{"compound": "Co₄TiLiSi₂", "space_group": "P4/mmm, no. 123", "method": "PET-OMat-S (machine-learned potential)", "ΔH_mix relative to TiCo₂Si (Fm3̄m) and LiCo₂Si (Fm3̄m) [meV atom⁻¹]": -25.37}